Simulation summary

Within r²SCAN, cubic TiS<sub>2</sub> is found to have an imaginary part of the interband dielectric function at 3 eV of 5.3 and an imaginary part of the interband dielectric function at 5 eV of 9.4. rhombohedral ScCu<sub>4</sub>P<sub>2</sub> in #166 was studied in r²SCAN, where its imaginary part of the interband dielectric function at 0.5 eV equals 0.69, its imaginary part of the interband dielectric function at 0.75 eV equals 2.3, its imaginary part of the interband dielectric function at 1 eV equals 10, its imaginary part of the interband dielectric function at 1.25 eV equals 26, its imaginary part of the interband dielectric function at 1.5 eV equals 27 and its imaginary part of the interband dielectric function at 2 eV equals 20.